## cubic SrTiO3 (space group Pm-3m), +1.5% uniaxial strain along [111]
MACE-MPA-0 (machine-learned potential) results
strain-induced change in total energy: 2.302 meV per atom
uniaxial stress σ (positive in tension): 3.983 GPa